With HSE06-D3(BJ)//r2SCAN+rVV10 with a ωB97M-V cluster correction, we obtain for the etch step (*O)3SiF + HF(g) + NH3(g) → (*O)2SiF2 + *OH + NH3(g) (HF breaking the Si-O back bond, with NH3 as the proton's relay) on low-cristobalite SiO₂(101) with 4.9 NH₂ per square nanometre (1.63 nm² surface cell) (remark: r2SCAN+rVV10 missed its lab check on barriers; the surface is metastable, as it has a lower form) an E_a (from the adsorbed state) of 0.84 eV, a relative TS energy (separated reactants = 0) of -0.25 eV and a reverse barrier height (from an intermediate state) of 0.26 eV.